Calculated properties

1. lanthanum tantalate (LaTaO4) (No. 36), substitutional rhodium on the tantalum site (RhTa), 1 of 4 replaced: HSE calculated highest occupied to lowest unoccupied eigenvalue gap 1.788 eV, total spin moment ms of the cell 2 μB, max. atomic spin moment ms 1.134 μB
2. Fr4ZnP2 (R-3m), neutral P-on-Zn antisite, 28-atom cell: r2SCAN+D3(BJ) (remark: doubtful: the moment doesn't fit the electron count, so bands are partly filled on this k-mesh) calculated highest occupied to lowest unoccupied eigenvalue gap 0.000 eV